DFT results

amorphous InGaZnO4 with 6.9 OH per nm², surface O atom (bonded to Zn and Ga, and to Al of the adsorbate; 0.5 Å below the adsorbate-free surface's top heavy atom) beside intact adsorbed AlCl3, coverage 0.86 per nm² by r²SCAN ΔSCF on r²SCAN+rVV10 geometries (remark: its lab check passed, but had no case like this; one small patch, and a learned potential made the glass; the surface is metastable, as it has a lower form; a bond of the surface opens) => oxygen 1s ionisation energy referred to the adsorbate-free surface's vacuum level after calibration against a single measured line 535.45 eV, XPS chemical shift of O 1s from the substrate component 0.91 eV, O 1s XPS shift due to initial-state effects, measured from the substrate's own peak 0.12 eV, final-state (screening) contribution to the O 1s binding energy shift from the substrate line 0.79 eV
dried a-SiO2 slab with a free OH coverage of 1.4 nm⁻² and strained Si exposed at the surface, O atom (bonded to C and Al, and to Si of the surface) of intact adsorbed AlMe2(OiPr), coverage 0.69 × 10¹⁴ cm⁻² by PBEsol ΔSCF on r²SCAN+rVV10 geometries (remark: its lab check passed, but had no case like this; one small patch, and a learned potential made the glass; the surface is metastable, as it has a lower form; at best metastable, as a reacted form is lower) => oxygen 1s ionisation energy referred to the adsorbate-free surface's vacuum level after calibration against a single measured line 538.89 eV, XPS chemical shift of O 1s from the substrate component 0.71 eV